Formula  Space group  Case  Functional  Remark  Workfunction [eV]
Pb2AlTi5  I4/mcm  (101) facet, 4.6 Å film  WC  -  3.74
GaNi2Y2  Immm  (010) facet, 13.2 Å film  r2SCAN+rVV10  -  3.84
Mg4La2PtPd  Amm2  (010) surface, 10.7 Å film  DFT-r2SCAN  -  3.22
Zr4Mg5  I4/mmm  (110) facet, 13.9 Å film  DFT (LDA)  -  3.86
Mo2TaC  -  (11-20) film, about 8 Å thick (on the ordered crystal's own axes), with Cr for the outermost Mo  DFT-PBEsol  -  3.96
Nb4Au  C2/m  (100) surface, 13.4 Å film  HSEsol  -  3.52
Al3PdY3Si2  P-62m  (10-10) facet, 17.8 Å film  HSEsol  -  2.90
AuPd8Fe2  -  (001) film, about 12 Å thick (on the ordered crystal's own axes), with Ni for the outermost Pd  DFT-HSE06  doubtful: the cells may be in different spin or electronic states, so their differences needn't come from the stated change  4.32
Sc3Se2S  Immm  (001) facet, 5.7 Å film  DFT-HSE06  -  2.97
HfCoAl2  Cmcm  (001) surface, 6.6 Å film  HISS  -  3.78
Ti5Sb  Cmmm  (010) surface, 19.5 Å film  DFT-HSE06  -  4.20
Sc2N  -  (001) film, about 7 Å thick, with Ga for the outermost Sc  vdW-DF3-opt1  -  3.32
Sn4Au3  C2/m  (100) facet, 7.5 Å film  WC  -  4.24
In2BSb3  I-4m2  (100) facet, 8.5 Å film  r2SCAN+SOC  -  4.29
MnFe3Co2  Cmmm  (100) surface, 7.9 Å film  HSEsol  -  4.42
Zn2AgPd6  Fmmm  (001) facet, 12.0 Å film  SOGGA  -  4.96